Simulation summary

bare hexagonal La2O3(0001), F atom (bonded to 3 La of the surface; F-surface La 2.36 to 2.98 Å) of reacted XeF2 (split into Xe (on La) and 2 × F (on La)), coverage 0.83 per nm²
functional: r2SCAN on r2SCAN+rVV10 geometries
remark: other products may be lower
ground-state Bader charge of F: -0.81 e

reaction 5 Mo(C6H6)2(g) + 3 SiH4(g) → Mo5Si3(s) + 10 C6H6(g) + 6 H2(g)
functional: ωB97M(2) with measured sublimation enthalpies and rev-vdW-DF2's formation energy of the solid
remark: the same calculation in ωB97M-V missed its lab check
298 K reaction enthalpy: -10.01 eV

dissociation of adsorbed SiH2I2 into adsorbed SiHI2 and H on the I-covered, Si-terminated TaSi2(10-12) surface (6.5 I nm⁻²), surface cell area 1.53 nm²
functional: harmonic transition-state theory on rev-vdW-DF2
remark: this method missed its lab check on clean surfaces' barriers; the surface itself rearranges; the layer rearranges into a higher form than its reference, and a lower one may exist; the barrier may be far too high, as the path may not begin at the reactant's lowest pose; the search may have missed a lower arrangement of the layer; a lower path, on which other bonds change too, may exist
log10 k_b (s⁻¹ per site, unit coverages) at 300 °C: 0.3

gas-phase ligand exchange between TaBr5 and GeH4 to form TaHBr4 and GeH3Br
functional: ωB97M-V//ωB97X-D3(BJ)
remark: not checked against measurements
Δ_rH(298 K): 34.1 kJ mol⁻¹
reaction Gibbs energy Δ_rG at 100 °C and 1 bar: 22.9 kJ mol⁻¹
reaction Gibbs energy Δ_rG at 200 °C and 1 bar: 19.7 kJ mol⁻¹
reaction Gibbs energy Δ_rG at 300 °C and 1 bar: 16.4 kJ mol⁻¹
reaction Gibbs energy Δ_rG at 400 °C and 1 bar: 13.2 kJ mol⁻¹